Simulation summary

MnFeCo3PtNi2 (P2/m) | vdW-DF-cx (remark: doubtful: it includes the strain energy of another functional's geometry) | ΔH_mix relative to Fe2Co3PtNi2 (Cmmm) and Mn2Co3PtNi2 (Cmmm) 5.038 meV per atom